- Ru(0001)/amorphous SiO<sub>2</sub>/Ru(0001) with an excess of 1.1 O atoms nm⁻², Al on Ru's site (in the electrode's outer plane; nearest its centre are Al at 0.0 Å, O at 1.9 Å and Ru at 2.7 Å) in a stack: PBEsol on r2SCAN geometries (remark: atoms' shifts narrowly missed their lab check; one small model of the interface) initial-state Ru 3d binding-energy shift caused by the defect (mean over 2 atoms 3.9 Å from the defect's centre) -0.05 eV
- the aqueous cleavage of the Si-O bond of Si(CH3)2(OH)-OSiH3 (a cluster model of a low-k organosilicate) by H3PO4 with H3O⁺, 3 further explicit waters, etchant at 1 mol/L, its parts already together, direct path with no adduct: ωB97M-V/C-PCM//B3LYP-D4 (remark: this method missed its lab check; the change with temperature is unreliable) log10 of the Eyring rate per bond in s⁻¹ (80 °C, 1 mol/L of preassociated etchant) -2.0, log10 of the Eyring rate per bond in s⁻¹ (160 °C, 1 mol/L of preassociated etchant) -1.2
- amorphous In-Ga-Zn-O (In:Ga:Zn = 1:1:2), O atom (bonded to 2 In and 1 Ga; 3.33 Å from the defect) at interstitial H (charge -1; as H on metal; nearest metals Zn at 1.7 Å, Zn at 1.8 Å, Zn at 2.8 Å, Zn at 3.0 Å and In at 3.0 Å): LAK on r2SCAN geometries (remark: such values missed their lab check; a learned potential made the glass; usually not the lowest form at this charge) quadrupole coupling C_Q of ¹⁷O 4.05 MHz
- lone Nb ad-atom on Al(111): r2SCAN+rVV10 (remark: functionals disagree on its spin) distance to the nearest Al atom (at the easiest hop's saddle) 2.49 Å, height above the clean surface's outermost atom (at the easiest hop's saddle) 1.81 Å, magnitude of its Hirshfeld spin moment (at the easiest hop's saddle) 2.37 μB
- [Ce(C<sub>3</sub>H<sub>6</sub>NO<sub>2</sub>)(H<sub>2</sub>O)<sub>6</sub>]2+ cation in aqueous media, dodecahedral, doublet, ligand bound by 2 carboxyl O; ligand, in any protonation state: β-alaninate: B3LYP-D4/C-PCM with 12 explicit outer waters mean bond length from Ce to the ligand's carboxyl O 2.600 Å, mean bond length from Ce to water 2.563 Å, number of hydrogen bonds donated to the outer waters 10, number of hydrogen bonds accepted from the outer waters 5
- clean copper (110) surface, ordered monolayer of the amine C8H19N (R-NH2 → RNH2*, R = octyl), areal density 5.58 nm⁻², 1-molecule supercell: r2SCAN+rVV10 on rev-vdW-DF2 geometries (remark: not checked against measurements) work function of the uncoated surface 4.55 eV
- interstitial C in a stack of monoclinic HfO<sub>2</sub>(010) between TiN(001) electrodes with 3.7 extra O per nm², outer atomic plane of the electrode at interface 1, 9.4·10¹³ per square centimeter: HSE06 hybrid DFT (remark: one site in one model; not checked against measurements) formation energy at the electrode's Fermi level (against graphite) 1.80 eV
- EtOH adsorbed on bare tetragonal SrTiO3(001), SrO-ended, coverage 0.83 per nm², reacted: split into C2H5O (on Sr) and H (on O), 1 O-H bond opened: HSE06-D3//r2SCAN+rVV10 (remark: not checked against measurements; the real surface's reconstruction is left out) reactive adsorption energy from the gas (negative if exothermic) -1.69 eV
- amorphous Ga-Zn-O with Ga:Zn = 1:1, O vacancy (charge +1; the missing O was bonded to 2 Ga and 1 Zn; nearest metals Ga at 1.6 Å, Ga at 2.0 Å, Zn at 2.4 Å, Zn at 3.1 Å and Zn at 3.2 Å): HSE06 hybrid DFT (remark: not checked against measurements; a learned potential made the glass) energy relative to the mean of the two neighbouring charge states (positive if this form is never stable) 1.34 eV
- one N atom replacing one O atom in amorphous In-Ga oxide (In:Ga atomic ratio 1:5), O site originally coordinated by three Ga at 1.84, 1.85 and 2.14 Å, Fermi level at the CBM, relative to ½N<sub>2</sub> and ½O<sub>2</sub>: r2SCAN meta-GGA (remark: a learned potential made the glass; not checked against measurements, and a related check on crystals missed; one site in one model) formation energy (charge +1) 5.23 eV, formation energy (charge -1) 4.00 eV
- lone Cl ad-atom on Rh(110): RPBE (remark: not checked against measurements) adsorption energy from the free atom (negative if bound) -3.213 eV
- the aqueous reaction HCl + SnF3(OSi(OH)3) → Si(OH)4 + SnF3Cl, undissociated molecules at 1 mol/L in pure water, no explicit solvent: ωB97M-V/SMD//B3LYP-D4 (remark: checked against only a few measurements) Gibbs energy of reaction at 25 °C -53.2 kJ/mol, electronic energy of reaction -48.6 kJ/mol
- (-111)-oriented monoclinic HfO<sub>2</sub> after surface hydroxylation (2.3 × 10¹⁴ terminal and 2.3 × 10¹⁴ bridging OH groups/cm²), O atom (in H2O2Zr; bonded to H and Zr, and to Hf of the surface) of the adsorbed product of the step O-H* + O-Zr(OH)3* → (O)2Zr(OH)2* + H2O (earlier: ZrCl4 binds at O-H and loses Cl as HCl, then H2O replaces the grafted group's Cl with OH, releasing HCl (three times)), at a coverage of 0.76/nm²: r2SCAN on r2SCAN+rVV10 geometries (remark: the product may have lower forms) Bader charge of O (ground state) -1.34 e, Bader charge of O (with the core hole, counting its charge) -0.85 e, adsorbate's gain of Bader electrons with the core hole (which overstates the charge transfer) 0.28
- Ru (P63/mmc), W-C pair (W on Ru's site and interstitial C), 96-site supercell, 3.60 Å apart, sharing 2 host neighbours, C beside 6 Ru: RPBE on rescaled r2SCAN geometries (remark: not checked against measurements) binding energy (positive if they attract) 0.036 eV
- amorphous Si<sub>2</sub>N<sub>2</sub>O surface with 1.7 NH<sub>2</sub>/nm², 3.4 OH/nm² and 3.4 NH/nm², etch step (*NH)2(*O)Si(OH) + H2O(g) → (*NH)2Si(OH)2 + *OH (H2O breaking the Si-O back bond), Si site with initial bond lengths Si-O 1.62, 1.66 Å and Si-N 1.70, 1.73 Å, breaking the 1.66 Å bond, 1.18 nm² cell: r2SCAN+rVV10 (remark: this method missed its lab check on barriers; a lower path may exist; its edge-sharing tetrahedra may be unusually reactive; one patch of a glass that a learned potential made; one site of one small amorphous model; the surface is metastable, as it has a lower form) activation barrier (from the adsorbed state) 2.19 eV, transition-state energy (relative to the separated reactants) 1.45 eV, reverse barrier 1.98 eV
- 2H-MoS2 (P63/mmc), O on S's site, 2H polytype, at the measured lattice, charge 0, C3v symmetry, local vibrational mode: the highest of 3: r2SCAN meta-GGA harmonic wavenumber 555 cm-1, harmonic wavenumber (¹⁸O in place of ¹⁶O at the defect's O) 529 cm-1